* rock-salt InAs (space group Fm-3m), (001) surface, 8.6 Å film: DFT (LDA) (remark: doubtful: it includes the strain energy of another functional's geometry) surface energy 0.5 J/m² [measured: InAs (F-43m): surface energy = 0.43 J/m² (single crystal, (110) face, indentation)]
* ordered Sc₀.₅Al₀.₅N (space group I4₁/amd), (001) surface, 8.3 Å film: MACE-MPA-0 (machine-learned potential) surface energy 1.4 J/m²